Simulation summary

Mg3GeTe4 [I-42m] was studied in r²SCAN+rVV10 and r²SCAN, where its position of the strongest Raman peak equals 58 cm^-1, its area percentage of the strongest Raman peak equals 37, its Raman scattering efficiency of the most intense mode equals 1500 ×10⁻⁹ per cm per sr, its combined scattering efficiency of all Raman-active modes equals 4100 ×10⁻⁹ per cm per sr and its average electronic permittivity εel equals 6.54.
ZnBeS2 [I-42d] was studied in r²SCAN, where its position of the strongest Raman peak equals 320 cm^-1, its area percentage of the strongest Raman peak equals 48, its Raman scattering efficiency of the most intense mode equals 130 ×10⁻⁹ per cm per sr, its combined scattering efficiency of all Raman-active modes equals 270 ×10⁻⁹ per cm per sr and its average electronic permittivity εel equals 5.23.
strontium nitride iodide [R3̄m] was studied in r²SCAN+rVV10 and r²SCAN, where its position of the strongest Raman peak equals 194 cm^-1, its area percentage of the strongest Raman peak equals 97, its Raman scattering efficiency of the most intense mode equals 620 ×10⁻⁹ per cm per sr, its combined scattering efficiency of all Raman-active modes equals 640 ×10⁻⁹ per cm per sr and its average electronic permittivity εel equals 5.04.
In₂TeS₄ [I4/m] was studied in r²SCAN+rVV10 and r²SCAN, where its position of the strongest Raman peak equals 217 cm^-1, its area percentage of the strongest Raman peak equals 43, its Raman scattering efficiency of the most intense mode equals 3500 ×10⁻⁹ per cm per sr, its combined scattering efficiency of all Raman-active modes equals 8100 ×10⁻⁹ per cm per sr and its average electronic permittivity εel equals 7.31.